Simulation summary

At the r²SCAN+U level, MnBa₄Sb₃O₁₂ (Im3̄m, #229) (at 600 K) shows a median mean free path of heat carriers of 8.7 nm, a median v_g of heat-carrying phonons of 2.9 km s⁻¹ and a median relaxation time of heat-carrying phonons of 3.4 ps.

According to r²SCAN+U, KCr(SO4)2 (P-3) (at 300 K) has a median mean free path of heat carriers of 6.7 nm.